Calculated properties

SevenNet-0 (machine-learned potential) gives YCo4Ga in F-43m, No. 216 a lowest optical phonon at the zone centre (negative if imaginary) of 103.7 cm⁻¹.
rVV10 gives ordered GeS0.5Se1.5 in Pm, No. 6 a density of states within about 0.2 eV of the Fermi level of 0.352 states/eV per atom, a shear modulus (Hill average) of 15.66 GPa, a Young's modulus (Hill average) of 41.15 GPa and a Poisson's ratio (Hill average) of 0.314.
PBEsol+DMFT predicts that ordered Hf0.5Ti0.5Ta2 in F-43m, No. 216 has a calculated band gap of 0.0 eV.
r²SCAN predicts that ordered Ba2AsBr0.5I0.5 in R-3m, No. 166 has a calculated band gap of 1.5 eV.
r²SCAN+SOC predicts that LiSi2As3 in Imm2, No. 44 has a formation energy of -0.3 eV/atom.
HSE predicts that Ca2SiAl in Cmcm, No. 63 has a lowest optical phonon at the zone centre (negative if imaginary) of 118.4 cm⁻¹.
BEEF-vdW predicts that BeCd3S2Se2 in R3m (-0.5% biaxial strain in the (10-10) plane) has a volume of 25 Å³/atom.
HSE predicts that ordered Sc0.5Ga0.25Al0.25N in C2/m, No. 12 (at a pressure of 4 GPa) has a calculated smallest direct gap of 2.798 eV.
GGA-PBEsol predicts that ordered Ga0.2Al0.8N in R3m, No. 160 has a volume of 11 Å³/atom.
HSE gives Zn2ZrO4 in C2/m, No. 12 a calculated smallest direct gap of 4.685 eV.
r²SCAN gives ScLi2Sb in P4/mmm, No. 123 (at the lattice parameters of ScAg2Sb) a resistivity times mean free path, ρλ (in the basal plane) of 25.80 10⁻¹⁶ Ω m² and a resistivity times mean free path, ρλ (along c) of 55.60 10⁻¹⁶ Ω m².
DFT-LDA gives SrTe in P6_3/mmc, No. 194 (at a pressure of 3 GPa) a lowest optical phonon at the zone centre (negative if imaginary) of 93.45 cm⁻¹.
MS-PBEl gives B19 MoPt (remark: doubtful: it includes the strain energy of another functional's geometry) a formation energy of -0.4 eV/atom.
r²SCAN predicts that PtCu3Al4 in P4/mmm, No. 123 has a lowest optical phonon at the zone centre (negative if imaginary) of 75.68 cm⁻¹.
HSE06+D3(BJ) predicts that ordered TiS1.5Te0.5 in P3m1, No. 156 has an elastic constant C33 of 67.96 GPa, an elastic constant C44 of 22.94 GPa and a Poisson's ratio (Hill average) of 0.203.
GGA-PBEsol gives SrAl4O7 in C2/c, No. 15 (biaxially strained by -1% in the (001) plane) an energy relative to the unstrained cell of 1.659 meV/atom and a mean in-plane stress, positive in tension of -2.059 GPa.
MS0 predicts that LiScPb2O6 in R3, No. 146 (-0.8% [11-20] uniaxial strain) has a calculated band gap of 1.4 eV.
PBEsol+D3 predicts that Zn2GeSeS3 in Cm has a volume of 21 Å³/atom.
PET-MAD-S 1.6 (machine-learned potential) gives HfNbMo2C4 in Cmmm, No. 65 a shear modulus (Hill average) of 132.0 GPa, a Young's modulus (Hill average) of 342.0 GPa, a Poisson's ratio (Hill average) of 0.296, a longitudinal speed of sound in a polycrystal of 6.864 km/s, a transverse speed of sound in a polycrystal of 3.697 km/s and an elastic Debye temperature of 552.7 K.
DFT-LDA gives Te in Pm-3m, No. 221 (at a pressure of 4.5 GPa) a calculated band gap of 0.0 eV. As measured, Te (P3121) at ambient pressure has a band gap of 0.34 eV (crystalline Te).
r²SCAN-L gives HfAuGa in F-43m, No. 216 a volume of 20 Å³/atom.
HSE gives ordered SrBr0.25Cl1.75 in Pm, No. 6 a density of 2.979 g/cm³, a mean distance to the nearest neighbour of 2.948 Å, a lattice constant a of 7.451 Å, a lattice constant b of 4.631 Å, a lattice constant c of 10.96 Å and a β of the conventional cell of 90.66 °.
r²SCAN+SOC gives CaCu in Cmcm, No. 63 (at the lattice parameters of CaAu) a density of states within about 0.2 eV of the Fermi level of 0.518 states/eV per atom and a mean Fermi velocity of 5.872 10⁵ m/s.
GGA-PBEsol predicts that ordered HgSe0.75Te0.25 in P3m1, No. 156 has a shear modulus (Hill average) of 13.34 GPa, a Young's modulus (Hill average) of 36.62 GPa, an elastic constant C11 of 66.60 GPa, an elastic constant C12 of 42.47 GPa, an elastic constant C13 of 33.77 GPa and an elastic constant C33 of 78.66 GPa.
MACE-MPA-0 (machine-learned potential) predicts that Mn2N in P6_3/mmc, No. 194 has a volume of 9 Å³/atom.
r²SCAN gives TaWCN in Pm, No. 6 a density of states within about 0.2 eV of the Fermi level of 0.059 states/eV per atom.
GGA-PBEsol predicts that WZr3Si3Ge in Pm has a formation energy of -0.7 eV/atom.
r²SCAN+D3(BJ) gives AsOF in Pna21 (+2% uniaxial strain along [001]) (remark: without LO-TO splitting) a highest zone-center phonon of 807 cm-1.
PET-OMat-S (machine-learned potential) predicts that SrMg2N2 in P-3m1, No. 164 has a volume of 15 Å³/atom.
DFT-LDA gives AlNbO4 in Cmmm (-1.5% uniaxial strain along [100]) an energy relative to the unstrained cell of 4.668 meV/atom and a uniaxial stress, positive in tension of -9.531 GPa.
HISS predicts that In2Ga2BAs5 in I-4m2, No. 119 (+4.5% strain along [110], no Poisson relaxation) has a calculated smallest direct gap of 0.657 eV, an energy relative to the unstrained cell of 16.82 meV/atom and a uniaxial stress, positive in tension of 5.315 GPa.
rMS-RPBEl gives Ti4ZnInN2 in P-6m2, No. 187 a density of states within about 0.2 eV of the Fermi level of 0.459 states/eV per atom.